Simulation summary

We ran DFT-LDA on a (101) slab of W$_2$B [I4/mcm, No. 140] (5.4 Å film) and found that its work function is 4.26 eV.
When the (100) surface of YNi2Si2 [I4/mmm] (7.9 Å film) is calculated with DFT (PBE), the work function is 4.17 eV.
We ran DFT-LDA on a (100) slab of Fe$_2$CoNi [Imm2, No. 44] (7.4 Å film) and found that its work function is 4.62 eV.
We ran BLYP on a (10$\bar{1}$0) slab of VNbC$_2$ [R$\bar{3}$m, No. 166] (4.4 Å film) and found that its work function is 3.89 eV.